Simulation summary

MACE-MPA-0 (machine-learned potential) predicts that the (001) surface of WTiO4 (space group P2/c) (4.9 Å film) has a surface energy of 0.8 J/m².